With a mean-field microkinetic model on rev-vdW-DF2 (worse than guessing on published processes), we obtain for thermal atomic layer deposition of Ru on Ru(0001) using Ru(hfac)2(CO)$_2$ followed by CH$_3$OH (doses: 10 Pa for 2 s then 100 Pa for 10 s, with 5 s purges, hfac: hexafluoroacetylacetonate) (remark: this model missed its lab check; the model has no sink for the precursor's carbon, so any that stays limits growth; no growth of Ru, with solid C favoured; that may be false, as this functional puts deposition too far uphill) a net areal density of Ru atoms added per cycle at 100 °C of 0.00 atoms/nm², a net areal density of Ru atoms added per cycle at 200 °C of 0.00 atoms/nm², a net areal density of Ru atoms added per cycle at 300 °C of 0.00 atoms/nm² and a net areal density of Ru atoms added per cycle at 400 °C of 0.00 atoms/nm².